Ti3GaC2 MAX phase; r2SCAN meta-GGA; total magnetic moment per atom: 0.00 μB/atom
Cl1 S1 V1 in Pmmn; r2SCAN meta-GGA (remark: the magnetic order is undecided); maximum local moment m_max: 1.77 μ_B; saturation magnetization: 0.36 T
Ag1 Ba1 in Pnma; r2SCAN+rVV10; crystallographic density D_x: 5.81 g/cm3; ΔE vs. competing phases: -22 meV/atom; crystal binding energy relative to isolated atoms: 2.94 eV atom⁻¹; DOS at the Fermi level: 0.63 per eV per atom [experiment: density 5.68 g/cm³ (FeB type, X-ray diffraction)]
La6Rh3Pd in P21/m, (10-2) surface; r2SCAN meta-GGA; E_vac − E_F: 2.76 eV
Cu2AlBS4 in I-4; strained cells' levels (r2SCAN, without spin-orbit coupling); conduction-band deformation potential: 2.3 eV
inverse spinel Zn2SnO4 in Imma; DD-RSH-CAM with spin-orbit coupling; calculated band gap: 4.31 eV
Al5 S8 in F-43m; r2SCAN+rVV10; volume per atom: 18.4 Å³/atom
O1 Sc2 Y2 in P4/mmm; r2SCAN meta-GGA; total magnetic moment per atom: 0.00 μB/atom
Ca2NH in Fd-3m; r2SCAN meta-GGA; total magnetic moment per atom: 0.00 μB/atom
orthorhombic Bi2Se3; strained cells' stresses (r2SCAN+rVV10); longitudinal elastic stiffness given to AMSET: 50 GPa
Mg1 Zr8(010) surface in Cmcm; r2SCAN meta-GGA; surface energy per unit area: 1.70 J m-2
chalcopyrite MgSiP2 in I-42d; an independent-particle absorption spectrum (r2SCAN+rVV10, shifted to HSE06's gap); calculated energy of the absorption threshold above the fundamental gap: 0.89 eV; birefringence value (Δn) at λ = 589 nm: 0.044; index of refraction at 589 nm: 3.01